Computed values

When RbSbB6O12 (R-3) is calculated with r2SCAN+rVV10, the density is 2.88 g/cm³, the formation energy with respect to competing phases is 31 meV per atom and the energy of cohesion is 6.17 eV per atom.